Calculated properties

- TaAlRu<sub>3</sub> (Cmcm): DFT-PBEsol (remark: without LO-TO splitting) ω<sub>max</sub>(Γ) 338 cm⁻¹
- CdHg3STe3 (Amm2): DFT (r2SCAN) (remark: without LO-TO splitting) ω<sub>max</sub>(Γ) 212 cm⁻¹
- Ag<sub>2</sub>HgGeTe<sub>4</sub> (I-4), under biaxial strain of +1.5% in the (001) plane, other dimensions fixed: MACE-MPA-0 (machine-learned potential) (remark: without LO-TO splitting) ω<sub>max</sub>(Γ) 167 cm⁻¹
- Sc<sub>2</sub>AlN<sub>3</sub> (P-3m1): DFT (r2SCAN) (remark: without LO-TO splitting) ω<sub>max</sub>(Γ) 718 cm⁻¹
- Cd4SnTe5 (R-3m): DFT-PBEsol (remark: without LO-TO splitting) ω<sub>max</sub>(Γ) 147 cm⁻¹
- Cs<sub>2</sub>RbMg<sub>3</sub>H<sub>9</sub> (R-3m), -3% [11-20] uniaxial strain, lateral dimensions fixed: DFT-PBEsol (remark: without LO-TO splitting) ω<sub>max</sub>(Γ) 1329 cm⁻¹
- B2 MnPd: DFT-PBEsol (remark: not the ground state; without LO-TO splitting) ω<sub>max</sub>(Γ) 210 cm⁻¹
- InZn<sub>2</sub> (R-3m): HSE12s (remark: without LO-TO splitting) ω<sub>max</sub>(Γ) 170 cm⁻¹
- Zr<sub>4</sub>Si<sub>2</sub>CN (P-3m1), -2.25% (0001) biaxial strain: MACE-MPA-0 (machine-learned potential) (remark: without LO-TO splitting) ω<sub>max</sub>(Γ) 457 cm⁻¹
- CsCl-type RhHf: AM05 (remark: without LO-TO splitting) ω<sub>max</sub>(Γ) 151 cm⁻¹
- HfRuRhAl (F-43m): DFT (r2SCAN) (remark: without LO-TO splitting) ω<sub>max</sub>(Γ) 285 cm⁻¹
- Pb<sub>5</sub>S<sub>4</sub>Te (R-3m), -2% (11-20) biaxial strain: DFT (r2SCAN) (remark: without LO-TO splitting) ω<sub>max</sub>(Γ) 238 cm⁻¹
- LiCaCoH<sub>6</sub> (F-43m): DFT (LDA) (remark: without LO-TO splitting) ω<sub>max</sub>(Γ) 1926 cm⁻¹
- VSnS<sub>3</sub>Se (P3m1): r2SCAN+D3(BJ) (remark: without LO-TO splitting) ω<sub>max</sub>(Γ) 381 cm⁻¹
- NbAuAl (P-6m2), on the lattice of HfAuAl: DFT-PBEsol (remark: without LO-TO splitting) ω<sub>max</sub>(Γ) 320 cm⁻¹
- PtNi<sub>2</sub>Ge<sub>3</sub> (P4/mmm): DFT (r2SCAN) (remark: without LO-TO splitting) ω<sub>max</sub>(Γ) 190 cm⁻¹
- Ge<sub>3</sub>C (R-3m): DFT-PBEsol (remark: without LO-TO splitting) ω<sub>max</sub>(Γ) 637 cm⁻¹
- Cd<sub>2</sub>Zn<sub>4</sub>S<sub>3</sub>Se<sub>3</sub> (P3m1), -0.5% (10-10) biaxial strain: DFT (r2SCAN) (remark: without LO-TO splitting) ω<sub>max</sub>(Γ) 327 cm⁻¹
- ScCdPd4 (F-43m): DFT-PBEsol (remark: without LO-TO splitting) ω<sub>max</sub>(Γ) 325 cm⁻¹
- IrSb (P63/mmc): DFT (r2SCAN) (remark: without LO-TO splitting) ω<sub>max</sub>(Γ) 180 cm⁻¹
- PbCdSn<sub>2</sub>Se<sub>4</sub> (C2/m), +1.5% (010) biaxial strain: DFT-PBEsol (remark: without LO-TO splitting) ω<sub>max</sub>(Γ) 148 cm⁻¹
- BaLaPd2P2 (P-3m1): DFT (r2SCAN) (remark: without LO-TO splitting) ω<sub>max</sub>(Γ) 272 cm⁻¹
- HfFeIrAl (F-43m): DFT-PBEsol (remark: without LO-TO splitting) ω<sub>max</sub>(Γ) 296 cm⁻¹
- Pb<sub>3</sub>SnSe<sub>4</sub> (R-3m), -1% (0001) biaxial strain: GFN1-xTB (tight binding) (remark: without LO-TO splitting) ω<sub>max</sub>(Γ) 204 cm⁻¹
- cubic perovskite BaMoO<sub>3</sub>, +3.6% (001) biaxial strain: hybrid DFT (HSE06) (remark: without LO-TO splitting) ω<sub>max</sub>(Γ) 610 cm⁻¹
- KCaBN<sub>2</sub> (I-4m2): PET-OMAD-S (machine-learned potential) (remark: without LO-TO splitting) ω<sub>max</sub>(Γ) 1644 cm⁻¹
- YNiHgGe2 (I-4m2): hybrid DFT (HSE06) (remark: without LO-TO splitting) ω<sub>max</sub>(Γ) 283 cm⁻¹
- Co<sub>2</sub>N (Pnnm), shear strain of +5.4% between the [001] and [100] directions: DFT-PBEsol (remark: without LO-TO splitting) ω<sub>max</sub>(Γ) 644 cm⁻¹
- Ti<sub>3</sub>InN (Pmmm): PET-OMAD-S (machine-learned potential) (remark: without LO-TO splitting) ω<sub>max</sub>(Γ) 673 cm⁻¹
- NbNi2Al (P4/mmm): hybrid DFT (HSE06) (remark: without LO-TO splitting) ω<sub>max</sub>(Γ) 321 cm⁻¹
- Rb<sub>2</sub>TeO<sub>3</sub> (P321), -0.75% (0001) biaxial strain: DFT (r2SCAN) (remark: without LO-TO splitting) ω<sub>max</sub>(Γ) 772 cm⁻¹
- Cd<sub>2</sub>OS (P3m1), at 1 GPa: DFT (r2SCAN) (remark: without LO-TO splitting) ω<sub>max</sub>(Γ) 426 cm⁻¹